formula & system & theory & remark & shortest Si-Ni distance from the solute [Å] & shortest Si-Al distance from the solute [Å] & Bader charge of the silicon solute [e] & volume of the Voronoi polyhedron around the Si solute [Å^3] \\
\hline
Si substituting for Al at the coincidence interface of NiAl(110) with two sheets of graphene & most stable site, one solute atom per 1.04 nm², matched at 9:20 surface cells, rotated by 30°, graphene strained by 0.8% and -1.2% & r²SCAN+rVV10 & an idealized interface, with no sites tried inside the graphene & 2.38 & 2.86 & 0.03 & 15.3 \\